Formula, Case, Method, Remark, Result
"free-standing ZrO2 slab (parent phase: monoclinic P21/c, orientation: (001), cation layers: 6)", "2 N substituted for 3 O, 1× per 27 Å² surface cell on each side", one-shot HSE06 on r2SCAN+rVV10 orbitals and geometries, not checked against measurements, "surface energy γ (mean of both faces, relative to the crystal and free NH3 and H2O at 0 K) 4.44 J m⁻²; energy with respect to the bulk monoclinic (P21/c) phase and isolated NH3 and H2O molecules at 0 K 1240.1 meV per cation; energy to replace 3 O of the bare film with 2 N, using NH3 and producing H2O (negative if favored) 4.968 eV; shift in bulk-based ionization potential from the bare-slab value (averaged over both surfaces) 0.28 eV"
a free-standing (112) film of 8 cation layers cut from tetragonal (P42/nmc) Hf0.5Zr0.5O2, "indexed on a 3.6 × 3.6 × 5.2 Å cell, Hf and Zr in alternate planes, with 2 × (O replaced by 2 F) on each face per 37 Å² cell", LDA on r2SCAN+rVV10 geometries, not checked against measurements, "surface energy γ (mean of both faces, relative to the crystal and free HF and H2O at 0 K) -0.48 J m⁻²; energy with respect to the bulk monoclinic (P21/c) phase and isolated HF and H2O molecules at 0 K -52.5 meV per cation; bulk energy difference ΔE, parent phase minus monoclinic (P21/c) phase 84.7 meV per cation; magnitude of the vacuum-level step across the film 0.01 eV"
unsupported (100) nanosheet comprising 6 cationic layers of orthorhombic Pca21-HfO2, "polar along c, each face carrying 2 × 2 F in place of 2 O per 25 Å²", HSE06 on r2SCAN+rVV10 geometries, not checked against measurements, "surface energy γ (mean of both faces, relative to the crystal and free HF and H2O at 0 K) -1.08 J m⁻²; energy with respect to the bulk monoclinic (P21/c) phase and isolated HF and H2O molecules at 0 K -211.0 meV per cation; bulk energy difference ΔE, parent phase minus monoclinic (P21/c) phase 72.4 meV per cation; oxygen-to-fluorine substitution energy of the bare film per O replaced by 2 F (reactant HF, byproduct H2O, negative if favorable) -2.052 eV; magnitude of the vacuum-level step across the film 0.00 eV; shift in bulk-based ionization potential from the bare-slab value (averaged over both surfaces) 1.55 eV"